DFT results

Compound & Symmetry & System & Method & Remark & Substitutional energy [eV] \\
\hline
W2N3 (ditungsten trinitride) & P63/mmc & B incorporated on the N sublattice (B(N)) (3-fold site), sublattice concentration 1/24 & SG4 & doubtful: it includes the strain energy of another functional's geometry & -3.58 \\
zircon-type bismuth vanadate & - & Re incorporated on the vanadium sublattice (Re(V)), sublattice concentration 1/6 & DFT (PBEsol) & - & 5.00 \\
B2 RuAl & Pm-3m & Y substituting for Ru, 1 in 16 & DFT (PBEsol) & - & 1.49 \\
W2SSe3 & Pmm2 & Sb substituting for Se (site 1 of 3), 1 in 12 & r2SCAN+D3(BJ) & - & 2.38 \\
ScInAl2N4 & Pmm2 & Zn substituting for Al (site 1 of 2), 1 in 8 & r2SCAN meta-GGA & - & 3.88 \\
YZnIn6 & P4/mmm & Al incorporated on the In sublattice (Al(In)) (site 1 of 2), sublattice concentration 1/24 & r2SCAN+SOC & doubtful: it includes the strain energy of another functional's geometry & 0.37 \\
purple plague (AuAl2) & Fm-3m & Ni incorporated on the Al sublattice (Ni(Al)), sublattice concentration 1/16 & DFT-LDA & doubtful: it includes the strain energy of another functional's geometry & 1.45 \\
SrWO4 (strontium tungstate) & C2/c & Ca incorporated on the Sr sublattice (Ca(Sr)), sublattice concentration 1/4 & SCAN+rVV10 & doubtful: it includes the strain energy of another functional's geometry & 0.18 \\
Y2Pd3ZnSi4 & P-4m2 & Cu incorporated on the Pd sublattice (Cu(Pd)) (5-fold site), sublattice concentration 1/12 & r2SCAN meta-GGA & - & 0.92 \\
In3Al3As4Sb2 & P2 & Zn incorporated on the In sublattice (Zn(In)) (next to 2 As and 2 Sb), sublattice concentration 1/6 & vdW-DF3-opt2 & doubtful: it includes the strain energy of another functional's geometry & 0.38 \\
pyrite-type SiN2 & - & Cr incorporated on the Si sublattice (Cr(Si)), sublattice concentration 1/16 & HSE06 hybrid DFT & - & 2.88 \\
CsNaSe & P4/nmm & Hg incorporated on the Na sublattice (Hg(Na)), sublattice concentration 1/8 & rev-vdW-DF2 & doubtful: it includes the strain energy of another functional's geometry & 1.80 \\